DFT results

4H-Ge (space group #194) by PBE (remark: doubtful) -> relative total energy (P43212 phase taken as zero) -128.8 meV/atom
α-quartz SiO2 (space group #154) by non-SCC DFTB (tight binding) -> relative total energy (P43212 phase taken as zero) -1.77 meV/atom